Computed values

HSE03 run on spinel MnFe2O4 (space group Fd-3m), Pt(Fe), 1 in 8 finished: density of states within about 0.4 eV of the Fermi energy = 0.032 states/eV per atom, spin polarisation in the vicinity of the Fermi level = -100 %, net spin magnetic moment per cell = 54 μ_B, largest local magnetic moment (spin contribution) = 4.316 μ_B
DFT-PBEsol run on TiWCo2Si4 (space group P2/m) finished: magnetic moment per atom = 0.00 μB/atom
rVV10 run on ordered GaTe0.5Se0.5 (space group C2/m) finished: volume per atom = 28.9 Å3/atom
DFT-PBEsol run on Au2AgSn4 (space group R-3m) finished: volume per atom = 23.5 Å3/atom
DFT-r2SCAN run on Y2Co3Ge (space group R-3m) finished: unit-cell edge length a = 5.241 Å, c-axis length = 11.71 Å
BLYP run on Ag2O3 (space group Fdd2), Pb(Ag), 1 in 12 finished: substitution energy = -2.32 eV
DFT-HSE06 run on Pt2Cu3 (space group Pm) finished: density of states within about 0.4 eV of the Fermi energy = 0.356 states/eV per atom
TM run on Pd5Au2Sb (space group C2/m), V(Sb)⁰, 32-atom cell (remark: doubtful: the average over energy may be far from the value at the Fermi level itself, and can even change the other way) finished: density of states within about 0.4 eV of the Fermi energy = 0.683 states/eV per atom
DFT-PBEsol run on (001)-oriented BaSn2O3 surface (space group Imma), 10.3 Å film finished: electron affinity (EA) = 3.17 eV
DFT (LDA) run on ordered Hg0.5Zn0.5Te (space group P1), Cd(Zn) (site 1 of 3), 1 in 6 (remark: doubtful: it includes the strain energy of another functional's geometry) finished: substitution energy = -0.03 eV
r2SCAN+rVV10 run on RuIrO4 (space group I41md) finished: formation energy per atom = -1.12 eV/atom
DFT-r2SCAN run on KFeFCl2 (space group P4/mmm), Br(F), 1 in 6 finished: substitution energy = 3.14 eV
DFT-r2SCAN run on Zr2Ni2Ag (space group P4/mbm), Cu(Ni), 1 in 12 finished: density of states within about 0.4 eV of the Fermi energy = 0.717 states/eV per atom
MGGAC run on (100)-oriented NiTi surface (space group P21/m), 8.4 Å film finished: work function Φ = 3.17 eV
DFT-r2SCAN run on Ti2Ru4Ni2Al3Si (space group I4mm) finished: D_calc = 7.658 g/cm^3, average nearest-neighbour interatomic distance = 2.539 Å, unit-cell edge length a = 4.269 Å, c-axis length = 17.28 Å, mean bond length at the Al site for 14-fold coordination = 2.755 Å, mean bond length at the Si site for 14-fold coordination = 2.713 Å
DFT-PBEsol run on Rb3NaRu2O8 (space group P-3m1), V(O)⁰ (2-fold site), 42-atom cell, from the pure elements finished: formation energy = 2.22 eV
HISS run on PuIn (space group P4/mmm) finished: density of states within about 0.2 eV of the Fermi energy = 0.454 states/eV per atom, spin polarisation in the vicinity of the Fermi level = 39.15 %, largest local magnetic moment (spin contribution) = 5.154 μ_B
DFT-PBEsol run on In3AsSb2 (space group P1), neutral In vacancy (next to 1 As, 2 In and 3 Sb), 36-atom cell, from the pure elements (remark: doubtful) finished: formation energy = 0.37 eV
BEEF-vdW run on (001)-oriented Ir8Pd surface (space group I4/mmm), 3.8 Å film finished: work function Φ = 5.83 eV
DFT-PBEsol run on (100)-oriented BaSrZnP2 surface (space group Cmc21), 8.5 Å film finished: electron affinity (EA) = 2.48 eV
DFT-HSE06 run on (001)-oriented Ca2NbN3 surface (space group C2/c), 10.5 Å film finished: ionization potential (IP) = 4.11 eV
MACE-MPA-0 (machine-learned potential) run on V7Ni (space group I4/mmm), Co(Ni), 1 in 4 finished: substitution energy = -0.19 eV
DFT-r2SCAN run on (001)-oriented NiSe2 surface (space group I41/amd), 9.7 Å film finished: density of states within about 0.2 eV of the Fermi energy = 0.531 states/eV per atom
DFT-r2SCAN run on Ca2Ir5B4 (space group Fmmm), Ni(Ir) (site 3 of 3), 1 in 15 finished: substitution energy = 0.74 eV
DFT-r2SCAN run on La2Pd4Pt2Ga (space group C2/m) finished: volume per atom = 19.1 Å3/atom
DFT (LDA) run on Ti3ZnAl2 (space group P4/mmm), (101) surface, 10.8 Å film finished: work function Φ = 3.64 eV
HISS run on (001)-oriented Mg5Pt2 surface (space group C2/c), 7.5 Å film finished: work function Φ = 3.90 eV
rVV10 run on Ga2Te4Se (space group C2/m) finished: formation energy per atom = -0.19 eV/atom
DFT-HSE06 run on MgPb3S4 (space group C2/m), Sb substituting for Mg, 1 in 6 finished: calculated maximum bandgap in the neighbourhood of the Fermi energy = 0.346 eV, calculated gap between the highest occupied and lowest unoccupied levels = 0.000 eV
DFT-r2SCAN run on (001)-oriented Ta3Mo surface (space group P4/nmm), 13.0 Å film finished: specific surface energy = 2.87 J/m^2
DFT (LDA) run on (110)-oriented SrHN surface (space group I4mm), 10.6 Å film (remark: doubtful: it includes the strain energy of another functional's geometry) finished: specific surface energy = 0.35 J/m^2
optB88-vdW run on Sc12ZnIn3 (space group P4/mmm) finished: density of states within about 0.4 eV of the Fermi energy = 1.442 states/eV per atom